Simulation summary

Task: estimate the r2SCAN+rVV10 with HSE06 band edges result for interstitial Se in Mg3HgSe4 in Pmn21 (in the growth that favours it most) (remark: further charges may be stable).
Answer: defect formation energy E^f for a mid-gap Fermi level 1.19 eV

Task: estimate the r2SCAN meta-GGA result for a (102)-oriented surface of Bi2Cu2O2TeSe in #99 (terminated by O over Cu and Te, from the bulk band edges).
Answer: electron affinity χ 4.2 eV

Task: estimate the r2SCAN+rVV10 result for C12H12HoNaO12 in #20.
Answer: exfoliation energy of the unrelaxed monolayer 246.9 meV/Å^2, d_interlayer (bulk) 15.12 angstrom and shortest distance between atoms in adjacent layers 1.59 angstrom

Q: What does r2SCAN with HSE06 band edges give for nitrogen incorporated on the oxygen sublattice in CaGa2O4 in #33 (Wyckoff site 4a, x = 0.09, y = 0.13, z = 0.52)?
A: The emission linewidth at 300 K for hole capture by the -1 charge state is 0.67 eV.

Task: estimate the HSE06 hybrid DFT result for fluorine incorporated on the oxygen sublattice neighboring nitrogen incorporated on the oxygen sublattice in hafnon (HfSiO4).
Answer: complex binding energy (positive = bound) for EF = Ev + Eg/2 0.70 eV and complex binding energy (positive = bound) for neutral pair from neutral constituents 4.31 eV

Task: estimate the r2SCAN meta-GGA result for a (011)-oriented surface of BaSbF5 in #57 (terminated by F over F, F, F and SbF, from the bulk band edges).
Answer: electron affinity χ 1.6 eV

Task: estimate the r2SCAN+rVV10 result for ordered SnSe1.5S0.5 in #166.
Answer: ionization potential (IP) of the isolated layer 6.44 eV, single-layer electron affinity 5.34 eV, monolayer thickness excluding van der Waals radii 3.19 angstrom, single-layer strain on separation from the parent crystal -0.2 %, d_interlayer (bulk) 6.28 angstrom and shortest distance between atoms in adjacent layers 3.80 angstrom

Task: estimate the r2SCAN with HSE06 band edges result for indium incorporated on the tin sublattice in rutile SnO2 (remark: further charges may be stable).
Answer: zero-phonon line for electron capture in charge state 0 1.99 eV, relaxation energy for electron capture in charge state 0 1.03 eV, average phonon energy for electron capture in charge state 0 50 meV, lower bound on the HR factor for electron capture at charge 0 20.6, classical nonradiative multiphonon (NMP) barrier for electron capture in charge state 0 0.23 eV and Eem (radiative e⁻ capture, initial charge 0) 0.97 eV

Q: What does r2SCAN with HSE06 band edges give for interstitial H in berlinite (AlPO4) in P3121?
A: The emission linewidth at 300 K for hole capture by the -1 charge state is 1.03 eV.

Q: What does r2SCAN meta-GGA give for the (001) surface of YFeRh4Ga2 in P4/mmm (ending in half a plane of YGa over 2 Rh)?
A: The site-projected magnetic moment of the outermost Rh atoms is 0.34 μB and the site-projected magnetic moment of the outermost Fe atoms is 3.40 μB.

Task: estimate the r2SCAN meta-GGA result for a (10-14)-oriented surface of BaPt3 in #166 (terminated by Pt over BaPt).
Answer: WF 3.9 eV

Task: estimate the r2SCAN meta-GGA result for a (131)-oriented surface of MgZr3PdPt2In2 in #38 (terminated by PdIn over Zr).
Answer: WF 4.3 eV